According to r²SCAN+rVV10, polar orthorhombic (Pca21) ZrO2 with V on 3.12% of the cation sites and N on 1.56% of the anion sites (stress-free, one quasi-random Zr31VO63N cell) has a mean Born effective charge of V of 4.75 e, a mean Born effective charge of Zr of 5.39 e, a mean Born effective charge of O of -2.69 e and a mean Born effective charge of N of -2.31 e.